Calculated properties

## zincblende BN, Ti at the B position, charge 0, spin 1/2, about D2d symmetry, nucleus: B with 4 N at 1.56 to 1.57 Å, 3.61 Å from the atom with the most spin, mean of 4 alike
PBEsol on HSE06 geometries results
¹¹B Fermi contact term A_iso: 0.24 MHz
¹¹B anisotropic hyperfine constant b (A∥ = a + 2b): 0.58 MHz
¹¹B quadrupolar coupling constant CQ: -0.05 MHz
atomic spin population (Voronoi partitioning): 0.000 electrons